DFT results

Formula	Space group	Theory	Result	lab value
Bi2Hg6Te9	Cm	r2SCAN+D4	density 7.71 g/cm³	-
ZnPdF6	R-3	HSE06	calculated least direct gap 3.93 eV; density 4.65 g/cm³; energy above competing phases -81 meV/atom	density 4.9 g/cm³ (LiSbF6 type, X-ray)